SrPtZn (P4/nmm), neutral vacant Pt site (Va(Pt)), vs. pure elements, 24 atoms/cell; MACE-MPA-0 (machine-learned potential); formation enthalpy: 2.05 eV
Mg2NiCu3 (R-3m), neutral Ni-on-Cu antisite defect (Ni(Cu)), vs. pure elements, 24 atoms/cell; rSCAN (remark: doubtful: it includes the strain energy of another functional's geometry); formation enthalpy: 0.01 eV
In2Al2AsSb3 (P1), neutral As self-interstitial (As(i)), vs. pure elements, 32 atoms/cell; DFT (PBEsol); formation enthalpy: 1.70 eV
SnB2TiO6 (R-3), neutral O self-interstitial (O(i)), vs. pure elements, 40 atoms/cell; DFT (PBEsol); formation enthalpy: -0.50 eV
Ta2W4CN5 (P3m1), neutral N vacancy (site 5 of 5), 48-atom cell, from the pure elements; HSE06 hybrid DFT (remark: doubtful: it includes the strain energy of another functional's geometry); formation enthalpy: 3.46 eV
TlCuZrSe3 (Cmcm), neutral Zr interstitial, 36-atom cell, from the pure elements; r²SCAN+SOC (remark: doubtful: it includes the strain energy of another functional's geometry); formation enthalpy: 0.97 eV
Mg4PdAg2Sn (R-3m), neutral vacant Ag site (Va(Ag)), vs. pure elements, 32 atoms/cell; r²SCAN+rVV10; formation enthalpy: 0.35 eV
Ta2VW3 (P4/mmm), neutral interstitial O atom (O(i)), vs. pure elements, 24 atoms/cell; MS-B86bl (remark: doubtful: it includes the strain energy of another functional's geometry); formation enthalpy: 0.04 eV
Hg2Zn5S4Se3 (Cm), neutral vacant S site (Va(S)) (site 2 of 4), vs. pure elements, 42 atoms/cell; HSE06 hybrid DFT (remark: doubtful: it includes the strain energy of another functional's geometry); formation enthalpy: 3.86 eV
La2HfRh4Ge3 (P-4m2), neutral vacant Ge site (Va(Ge)) (4-fold site), vs. pure elements, 30 atoms/cell; HSE06 hybrid DFT (remark: doubtful: it includes the strain energy of another functional's geometry); formation enthalpy: 3.01 eV
Co2PtNi3 (C2/m), neutral Pt-on-Co antisite defect (Pt(Co)) (next to 6 Co and 6 Ni), vs. pure elements, 36 atoms/cell; optPBE-vdW (remark: doubtful: it includes the strain energy of another functional's geometry); formation enthalpy: 0.03 eV
ordered Si0.5Ge0.5 (P1), neutral vacant Si site (Va(Si)) (site 4 of 7), in the germanium-rich limit, using a cell of 28 atoms; DFT (PBEsol); formation enthalpy: 2.77 eV
ScCu2O4 (I41/a), neutral vacant Cu site (Va(Cu)), vs. pure elements, 28 atoms/cell; r²SCAN+D3(BJ)-ATM (remark: doubtful: it includes the strain energy of another functional's geometry); formation enthalpy: 2.70 eV
AuAgS4 (P2/c), neutral Ag-on-Au antisite, 24-atom cell, from the pure elements; r2SCAN meta-GGA; formation enthalpy: 0.37 eV
AuAlS2 (R-3m), neutral vacant S site (Va(S)), vs. pure elements, 64 atoms/cell; r²SCAN+SOC (remark: doubtful: it includes the strain energy of another functional's geometry); formation enthalpy: 2.31 eV
In6N5As (P31m), neutral As-on-In antisite defect (As(In)) (site 2 of 3), vs. pure elements, 36 atoms/cell; DFT-LDA (remark: doubtful: it includes the strain energy of another functional's geometry); formation enthalpy: 1.93 eV
Ga6N2P3As (P3m1), neutral vacant N site (Va(N)) (site 1 of 2), vs. pure elements, 36 atoms/cell; r2SCAN meta-GGA; formation enthalpy: 1.50 eV
CsZn2BO3Cl2 (R32), neutral B self-interstitial (B(i)), vs. pure elements, 36 atoms/cell; PBEsol+D3 (remark: doubtful: it includes the strain energy of another functional's geometry); formation enthalpy: 3.18 eV
Li5NBr2 (Immm), neutral N-on-Br antisite defect (N(Br)), vs. pure elements, 40 atoms/cell; DFT (PBEsol); formation enthalpy: 6.04 eV
LaAuSi (P63mc), neutral vacant La site (Va(La)), vs. pure elements, 24 atoms/cell; DFT-LDA (remark: doubtful: it includes the strain energy of another functional's geometry); formation enthalpy: 4.58 eV
Ca2MgPt4Al3 (P-4m2), neutral vacant Ca site (Va(Ca)), vs. pure elements, 40 atoms/cell; BEEF-vdW (remark: doubtful: it includes the strain energy of another functional's geometry); formation enthalpy: 2.73 eV
ordered AlP0.75As0.25 (Amm2), neutral P self-interstitial (P(i)), vs. pure elements, 32 atoms/cell; OFR2; formation enthalpy: 3.41 eV
Nb5In (P4/mmm), neutral Nb vacancy (next to 14 Nb), 24-atom cell, In-rich; mBEEF (remark: doubtful: it includes the strain energy of another functional's geometry); formation enthalpy: 4.00 eV
V2IrCoSi2 (Pm), neutral vacant vanadium site (Va(V)) (site 4 of 8), vs. pure elements, 48 atoms/cell; SevenNet-l3i5 (machine-learned potential); formation enthalpy: 1.26 eV
Ge2OF4 (Cc), neutral vacant F site (Va(F)) (site 4 of 4), vs. pure elements, 28 atoms/cell; r²SCAN+rVV10; formation enthalpy: 4.39 eV
Ba8IrO2 (P-1), neutral vacant Ba site (Va(Ba)) (4-fold site), vs. pure elements, 33 atoms/cell; DFT (PBEsol); formation enthalpy: 1.13 eV
PtSSe (P3m1), neutral Se self-interstitial (Se(i)), vs. pure elements, 36 atoms/cell; DFT-LDA (remark: doubtful: it includes the strain energy of another functional's geometry); formation enthalpy: 1.13 eV
Zr2TiVS8 (P-3m1), neutral Ti-on-Zr antisite defect (Ti(Zr)), vs. pure elements, 36 atoms/cell; rVV10 (remark: doubtful: the cells may differ in a second way, such as a distortion that only some of them made, so their differences needn't come from the stated change); formation enthalpy: 0.60 eV
BeZnSeTe (Pmm2), neutral Te vacancy, 32-atom cell, from the pure elements; DFT-LDA (remark: doubtful: it includes the strain energy of another functional's geometry); formation enthalpy: 3.11 eV
In5GaP5Sb (Pmm2), neutral vacant In site (Va(In)) (site 5 of 5), vs. pure elements, 24 atoms/cell; r²SCAN+D3(BJ)-ATM; formation enthalpy: 4.60 eV
Hf2CoNi3Si4 (P-4m2), neutral Ni-on-Hf antisite, 40-atom cell, from the pure elements; DFT (PBEsol); formation enthalpy: 3.36 eV
K2P3 (Fmmm), neutral P self-interstitial (P(i)), in the phosphorus-rich limit, using a cell of 30 atoms; r2SCAN meta-GGA; formation enthalpy: 1.25 eV